DFT results

An ordered monolayer of the carboxylic acid C13H26O2 (R-COOH → RCOO* + ½ H2, R = dodecyl) on adsorbate-free Cu(111) surface (1-molecule cell, 4.55 molecules/nm²) was studied in r2SCAN+rVV10 on rev-vdW-DF2 geometries (remark: not checked against measurements), where its reaction energy per molecule (from the uncoated surface and the gas, negative if favourable) equals -1.76 eV and its work function of the uncoated surface equals 4.94 eV.
Within BEEF-vdW on rev-vdW-DF2 geometries, an ordered monolayer of the carboxylic acid C7H6O2 (R-COOH → RCOO* + ½ H2, R = phenyl) on adsorbate-free Ru(0001) surface (1-molecule cell, 3.17 molecules/nm²) (remark: not checked against measurements) is found to have a reaction energy per molecule (from the uncoated surface and the gas, negative if favourable) of -1.26 eV and a work function of the uncoated surface of 5.23 eV.
An ordered monolayer of the carboxylic acid C7H6O2 (R-COOH → RCOO* + H*, R = phenyl, H* on a surface anion) on bare (0001)-oriented α-Al2O3 substrate (2-molecule cell, 3.41 molecules/nm²) was studied in rev-vdW-DF2 (remark: not checked against measurements), where its reaction energy per molecule (from the uncoated surface and the gas, negative if favourable) equals -2.65 eV and its reaction energy per area (from the uncoated surface and the gas, negative if favourable) equals -9.0 eV/nm².
Within r2SCAN+rVV10 on rev-vdW-DF2 geometries, an ordered monolayer of the carboxylic acid C9H18O2 (R-COOH → RCOO* + H*, R = octyl, H* on a surface anion) on (-111) face of bare monoclinic HfO2 (1-molecule cell, 2.29 molecules/nm²) (remark: not checked against measurements) is found to have a reaction energy per molecule (from the uncoated surface and the gas, negative if favourable) of -3.52 eV.